Calculated properties

Task: estimate the HSE06@PBE result for H2Cd2SiO5 (space group Imm2) (on the lattice of H2Zn2SiO5).
Answer: calculated energy gap 3.8 eV

Q: What does GGA-PBE give for monoclinic Pt3CoGe2Si2 (space group No. 6) (on the lattice of CoNi3Ge2Si2)?
A: The calculated energy gap is 0.0 eV.